Computed values

According to r2SCAN, HfWSi (F-43m) has a calculated band gap of 0.00 eV.
According to HSE06, Na2Te (Fm-3m) has a calculated band gap of 2.88 eV.
According to HSE06, TlAuCl4 (P-1) has a calculated band gap of 2.10 eV.
At the PBEsol level, RbZr3C2O2 (R-3m) shows a calculated band gap of 0.00 eV.
At the rev-vdW-DF2 level, beta-TiCl3 shows a calculated band gap of 0.00 eV.
At the HSE06 level, KCaLu(CN2)F4 (Pnma) shows a calculated band gap of 5.51 eV.
At the HSE06+D3 level, K2Pb2Ge2O7 (P-3) shows a calculated band gap of 4.08 eV.
At the r2SCAN level, ThAu2P2 (P-3m1) shows a calculated band gap of 0.41 eV.